Simulation summary

formula & method & Zn-I bond distance, center to ligand [Å] & IAO partial charge of the central Zn atom [e] & net Bader charge on the Zn center [e] \\
\hline
gaseous ZnI2 & PBE0-D3(BJ) & 2.396 & 1.16 & 0.79 \\